First-principles data

Calculations on the (110) surface of Hf2InB2 (Cmmm) (9.1 Å slab) with HSE06 yield a theoretical VBM–CBM gap of 0.00 eV.

Calculations on Pt substituting for Li in FrLiPo (P4/nmm) (1 in 8) with r2SCAN yield a total spin moment per cell of 1 Bohr magnetons and a largest on-site spin moment of 0.474 Bohr magnetons.

With HSE06, we obtain for the neutral Ta_W defect (site 4 of 6) in ordered Ta0.5Nb0.5W7 (Cmmm) (vs. pure elements, 32 atoms/cell) (remark: doubtful: it includes the strain energy of another functional's geometry) a defect formation energy of -0.39 eV.

Calculations on MoNi3 (P63/mmc) with vdW-DF-C09 yield a D(E) averaged from about 0.4 eV below to about 0.4 eV above EF of 1.070 states/eV per atom.

With SCAN, we obtain for WAlO4 (Cmmm) (remark: doubtful: the average over energy may be far from the value at the Fermi level itself, and can even change the other way) a D(E) averaged from about 0.4 eV below to about 0.4 eV above EF of 0.165 states/eV per atom.

Calculations on the Ta_W defect (next to 9 Al and 3 Cu) in W2AgCuAl8 (P312) (1/6 substitution) with WC yield a D(E) averaged from about 0.4 eV below to about 0.4 eV above EF of 0.517 states/eV per atom.

With r2SCAN, we obtain for the neutral H_i defect in AuCu7Sn8 (P2/m) (32-atom host supercell) a max. displacement of host atoms of 0.187 Å.

With r2SCAN, we obtain for the (010) surface of V5Ge (Cmmm) (18.4 Å slab) a D(E) averaged from about 0.2 eV below to about 0.2 eV above EF of 0.931 states/eV per atom.

Calculations on the Pb_Sn defect (site 3 of 3) in Sn5BiSe6 (C2/m) (1/20 substitution) with optB88-vdW (remark: doubtful: the cells may differ in a second way, such as a distortion that only some of them made, so their differences needn't come from the stated change) yield a D(E) averaged from about 0.4 eV below to about 0.4 eV above EF of 0.329 states/eV per atom.

Calculations on Ta2Nb5N7 (P-6m2) with r2SCANh+SOC (remark: doubtful) yield a theoretical highest occupied to lowest unoccupied eigenvalue gap of 0.055 eV.

With PBEsol, we obtain for ordered Hf0.5Zr1.5Pd (P4mm) a D(E) averaged from about 0.4 eV below to about 0.4 eV above EF of 0.694 states/eV per atom, a Hill-averaged shear modulus GH of 54.97 GPa, a Young's modulus (Voigt–Reuss–Hill average) of 145.7 GPa, a C11 of 221.4 GPa, a C12 of 95.33 GPa and a C13 of 114.9 GPa.

Calculations on the (100) surface of Ni4Au2Sn7 (C2/m) (19.7 Å slab) with r2SCAN yield a work function φ of 4.55 eV.

With r2SCAN, we obtain for the (110) surface of L10 CoNi (8.6 Å slab) a magnetic moment per atom of 1.33 μB/atom.

With rev-vdW-DF2, we obtain for the Ag_Fe defect (site 1 of 6) in Fe6CoNi3 (P4mm) (16.7% Ag substitution) (remark: doubtful: the cells may differ in a second way, such as a distortion that only some of them made, so their differences needn't come from the stated change) a D(E) averaged from about 0.4 eV below to about 0.4 eV above EF of 1.021 states/eV per atom and a spin polarisation in the vicinity of the Fermi level of -61.31 %.

Calculations on the neutral Ca_i defect in SrCaNI (R3m) (28-atom host supercell) with r2SCAN yield a total spin moment per cell of 2 Bohr magnetons and a largest on-site spin moment of 0.171 Bohr magnetons.

With PBEsol, we obtain for the (010) surface of KCO2H (Cmcm) (10.2 Å slab) an E_vac − E_CBM of 2.45 eV.